DFT results

Crystal & Space group & System & Theory & Remark & Surface energy [J/m2] \\
\hline
Pb4SnSSe4 & C2/m & (110) surface, 8.1 Å film & DFT-r2SCAN & - & 0.36 \\
Ta3TiC4 & R-3m & (11-20) surface, 4.7 Å film & optPBE-vdW & doubtful: it includes the strain energy of another functional's geometry & 3.66 \\
ThLi$_{2}$K$_{2}$S$_{4}$(010) & C2/m, monoclinic & 8.2 Å film & GAM & doubtful: it includes the strain energy of another functional's geometry & 0.64 \\
NiSn6Bi & C2/m & (110) surface, 17.1 Å film & DFT (LDA) & doubtful: it includes the strain energy of another functional's geometry & 0.64 \\
Ti2CoNiSi2 & Pmc21 & (010) surface, 6.9 Å film & DFT-HSE06 & doubtful: it includes the strain energy of another functional's geometry & 2.77 \\
Cu$_{7}$Pd$_{2}$(11$\bar{2}$0) & P$\bar{3}$1m, trigonal & 6.8 Å film & DFT-PBEsol & - & 1.84 \\
BaCa2Mg & P4/mmm & (110) surface, 8.3 Å film & DFT-r2SCAN & - & 0.43 \\
NiPtTa$_{4}$(101) & P4/mcc, tetragonal & 7.8 Å film & DFT-HSE06 & doubtful: it includes the strain energy of another functional's geometry & 2.83 \\
TaYGe(100) & P4/nmm, tetragonal & 8.0 Å film & DFT-r2SCAN & - & 1.87 \\
NiBiTe & Pmn21 & (100) surface, 11.9 Å film & DFT-PBEsol & - & 0.75 \\
ZnFe$_{8}$(110) & I4/mmm, tetragonal & 11.9 Å film & DFT-PBEsol & - & 2.96 \\
Al$_{4}$CoIr$_{2}$(0001) & R$\bar{3}$m, rhombohedral & 13.3 Å film & HISS+SOC & doubtful: it includes the strain energy of another functional's geometry & 1.71 \\